Simulation summary

Calculations on gaseous In(MeCp)Me2⁺ (doublet, cation of: dimethyl(methylcyclopentadienyl)indium) with ωB97X-D3(BJ) yield a minimum center–ligand bond length r(In–C) of 2.100 Å, a longest centre–ligand distance r_max(In–C) of 3.124 Å, a C–In–C angle of 154 deg, a smallest C-In-MeCp angle of 95 degrees and a largest C-In-MeCp angle of 111 degrees.
Calculations on gaseous InCp3 with PBE0-D3(BJ) yield a shortest In-C bond length (center to ligand) of 2.231 Å, a d_max(In-C), center to ligand of 3.345 Å, a q_IAO of the central In of 1.04 e and a Q_Bader of the central In of 1.31 e.